Calculated properties

Ta$_4$GeSi in No. 124, (101) slab, 3.9 Å slab
functional: BEEF-vdW
DOS near E$_F$ (about ±0.2 eV): 0.853 states/eV per atom